Calculated properties

Q: What does WC give for TiVC2 (P-4m2, No. 115)?
A: The theoretical band gap is 0.00 eV.

Task: estimate the PBE result for AlBNP (P3m1, No. 156) ((0001) plane strained biaxially by +2.4%).
Answer: volume 12.1 Å³ per atom

Task: estimate the AM05 result for WMoCSi (P3m1).
Answer: resistivity times mean free path, ρλ (in the basal plane) 18.35 10⁻¹⁶ Ω m² and resistivity times mean free path, ρλ (along c) 11.29 10⁻¹⁶ Ω m²

Q: What does PET-OMAD-S (machine-learned potential) give for hcp Y (remark: without LO-TO splitting)?
A: The highest zone-center phonon frequency is 122 cm⁻¹.